Q: What does ωB97M-V/SMD//B3LYP-D4 give for acid hydrolysis of the Si–O bond in the SiO2 cluster model SiF3-OSiH3 by aqueous H3O⁺ (1 M etchant, no further explicit water, associative path) (remark: this method missed its lab check; the change with temperature is unreliable; with so few waters the barrier may be far off)?
A: The Gibbs energy barrier at 80 °C (largest rise from the reactants or any minimum reached first) is 117.0 kJ/mol, the log10 of the Eyring rate per bond in s⁻¹ (80 °C, 1 mol/L of etchant) is -4.4, the Gibbs energy barrier at 160 °C (largest rise from the reactants or any minimum reached first) is 127.1 kJ/mol and the log10 of the Eyring rate per bond in s⁻¹ (160 °C, 1 mol/L of etchant) is -2.4.

Q: What does r2SCAN on r2SCAN+rVV10 geometries give for a Si atom (in C3H9Si; bonded to 3 C, and to O of the surface) of reacted SiMe3Cl (split into C3H9Si (on O) and Cl (on Ti)) on bare rutile-phase TiO2 (110) substrate (surface coverage 0.87 nm⁻²) (remark: other products may be lower)?
A: The Bader charge of Si (ground state) is 2.88 e, the Bader charge of Si (with the core hole, counting its charge) is 2.19 e and the adsorbate's gain of Bader electrons with the core hole (which overstates the charge transfer) is 0.26.

Task: estimate the transition-state theory on rev-vdW-DF2//r2SCAN+rVV10 result for the reaction O-CrO2Cl* + H2O → O-CrO2(OH)* + HCl (co-reactant's ligand exchange; following O-H* + CrO2Cl2 → O-CrO2Cl* + HCl; the grafted Cr is bonded to one O of the surface) on α-cristobalite SiO2(101) with 4.9 single Si-OH groups per nm² (surface supercell of 1.63 nm²) (remark: r2SCAN+rVV10 missed its lab check on barriers; the products lie above the transition state).
Answer: log10 of the rate of crossing the barrier in s⁻¹ (from the gas at 1 Torr, per free site, 100 °C) -1.4, log10 of the rate of crossing the barrier in s⁻¹ (from the gas at 1 Torr, per free site, 200 °C) -0.5, log10 of the rate of crossing the barrier in s⁻¹ (from the gas at 1 Torr, per free site, 300 °C) 0.0, log10 of the rate of crossing the barrier in s⁻¹ (from the gas at 1 Torr, per free site, 400 °C) 0.5, log10 of the rate constant of crossing the barrier in s⁻¹ (from the adsorbed state, 100 °C) 1.8 and log10 of the rate constant of crossing the barrier in s⁻¹ (from the adsorbed state, 200 °C) 4.2

Q: What does HSE give for interstitial C near SiO2 on the (0001)/(000-1) faces of 4H-SiC, model 3 (5.4 Å inside 4H-SiC at interface 2 with SiO2 (C face, (000-1)), bonds to 1 C plus 2 Si in the +2 charge state and to 4 Si in the -2 charge state) (remark: one site in one model)?
A: The net spin moment (charge state +2) is 0.00 μB, the length of the C atom's shortest bond, to C (charge state +2) is 1.251 Å and the intrinsic atomic orbital (IAO) charge of the C atom (charge state +2) is -0.29 e.

Q: What does RPBE on rescaled r2SCAN geometries give for an excess nitrogen atom in a-W64B20N16 (mean across simulation boxes, uncorrected for zero-point motion) (remark: not checked against measurements; a cell of the glass isn't fully settled; the settled glass's own saddles weren't calculated, which makes the barrier unsure; exchange with the host's own atoms wasn't searched, and may be easier; for H in metallic glasses such barriers are mostly above the measured ones; a learned potential made the glass)?
A: The activation energy of permeation (per atom, from N2 gas) is 1.61 eV.

Q: What does HSE give for F on O's site next to interstitial F in InGaZnO4 [P2/m] (with its cations ordered, on the O site with 2 Ga + 2 Zn neighbours at a mean 1.99 Å, net spin 2 μB at charge +2 and 1 μB at charge +1, in a metastable form at charge +1) (remark: such energies were too low in their lab check)?
A: The vertical emission energy if radiative (electron capture at charge +2) is 1.66 eV and the vertical photoionization energy (hole release from charge +2) is 1.36 eV.

Q: What does LDA on r2SCAN+rVV10 geometries give for a PbZr0.5Ti0.5O3(001) thin-film capacitor (polar tetragonal P4mm phase) with TiN(001) electrodes at zero bias (short circuit) (17 cation planes thick, ending in PbO, ordered alloy, rock-salt TiN strained to fit the film, abrupt single-domain model) (remark: the same calculation in r2SCAN+rVV10 missed its lab check; the electrode is strained by up to 5.5%; sensitive to spin; a band edge is near the Fermi level in r2SCAN+rVV10, so carriers may spill into the film; electrons in the film probably pin an interface's barrier; includes any change in the interface's bonding)?
A: The change in the electron barrier on polarization switching (pointing away from the electrode minus toward it) is -0.39 eV.

Task: estimate the ωB97M-V//ωB97X-D3(BJ) result for the gas-phase ion-pair formation e⁻ + SbCl2(OSiMe3) → SbCl(OSiMe3)⁺ + Cl⁻ + e⁻ (remark: not checked against measurements).
Answer: thermochemical threshold energy at 0 K 7.39 eV

Task: estimate the one-shot HSE06 on r2SCAN+rVV10 orbitals and geometries result for a free-standing (110) film of 6 cation layers cut from rutile (P42/mnm) TiO2 (2×1 cell, bare, doped with 2 Gd for Ti and 1 O vacancy per 38 Å² cell, dopants in the outermost cation layer) (remark: not checked against measurements; includes a lasting rearrangement of the host; the k-mesh can miss a band edge; 4f levels left out).
Answer: ionisation energy (face near the dopants) 7.79 eV and ionisation energy (far face) 8.27 eV

Q: What does r2SCAN with a full core hole give for an O atom (neighbours Ga at 1.83 Å (which has 4 O), Zn at 1.96 Å (4 O), In at 2.10 Å (5 O)) in amorphous 4:2:3 indium-gallium-zinc oxide (melt-quench model no. 6, without defects, 1 eV smearing, energy calibration from the experimental ZnO peak position) (remark: such values missed their lab check; a learned potential made the glass)?
A: The onset of the O K-edge absorption (where the cross-section reaches 0.25 Mb) is 532.01 eV, the centroid of the O K-edge absorption (over 528 to 548 eV) is 538.48 eV, the peak energy of the O K-edge absorption (1st of 4 peaks) is 535.0 eV, the peak energy of the O K-edge absorption (2nd of 4 peaks) is 538.4 eV, the peak energy of the O K-edge absorption (3rd of 4 peaks) is 541.1 eV and the peak energy of the O K-edge absorption (4th of 4 peaks) is 545.5 eV.

Q: What does PBEsol on HSE06 geometries give for the complex formed by a Zr substitutional on Al and a Ca substitutional on Al (ZrAl–CaAl) in corundum (alumina) (charge -1, spin 1/2, about C3 symmetry, nucleus: Zr with 6 O at 2.07 to 2.14 Å, part of the defect and with the most spin) (remark: hardly checked against measurements for such a metal; the orbital term is left out, and may be large; the isotropic part lacks core polarization)?
A: The axial ⁹¹Zr hyperfine coupling b (A∥ = a + 2b) is -21.8 MHz.

Task: estimate the transition-state theory on RPBE with r2SCAN+rVV10's prefactor result for a single Cu adatom on 1 ML pseudomorphic Ru/Mo(110) (remark: not checked against measurements; probably depends on the cell's size; the added element's arrangement is assumed; the prefactor is assumed, and may be tenfold off).
Answer: rate per path of hopping in the second easiest direction (25 °C) 86000 s⁻¹, rate per path of hopping in the second easiest direction (100 °C) 3e+06 s⁻¹, rate per path of hopping in the second easiest direction (250 °C) 1.7e+08 s⁻¹ and rate per path of hopping in the second easiest direction (400 °C) 1.6e+09 s⁻¹

Task: estimate the RPBE//rev-vdW-DF2 result for the reaction cyclo[CCCHCHCHCH]* → CCHCHCHCHC* on Ir(100) (remark: not checked against measurements).
Answer: reaction energy (each species adsorbed separately) 0.51 eV

Q: What does r²SCAN give for a W substitutional on Si (WSi) in 3C-silicon carbide [F-43m] (total magnetic moment 1 μB for q = +1 and 2 μB for q = 0) (remark: from an extrapolated curve; such barriers missed their lab check, and real ones can be far lower)?
A: The classical capture barrier from the configuration-coordinate curves (electron capture at charge +1) is 0.00 eV and the classical capture barrier from the configuration-coordinate curves (hole capture at charge 0) is 1.03 eV.

Q: What does HSE06 ΔSCF on r2SCAN+rVV10 geometries give for an N atom (bonded to 2 N, and to Zr of the surface) of intact adsorbed benzotriazole on hydroxylated monoclinic ZrO2(-111) surface (4.5 bridging OH/nm²) (surface coverage 0.75 nm⁻²) (remark: its lab check passed, but had no case like this; at best metastable, as a reacted form is lower; a bond of the surface opens)?
A: The core-level N 1s binding energy (from the vacuum level of the adsorbate-free surface, calibrated to one measured line) is 405.75 eV.

Task: estimate the TASK result for O interstitial near the amorphous Al2O3/amorphous SiO2 interface (d = 0.9 Å from interface 2 into a-Al2O3, bonding: 4 Al (q = +2), 4 Al (q = -2)) (remark: one site in one model; the glass itself may hold the carrier; the defect moves or rebonds away from this site; the same calculation in HSE06 missed its lab check).
Answer: transition level above valence band of amorphous Al2O3 (0/-2) 0.47 eV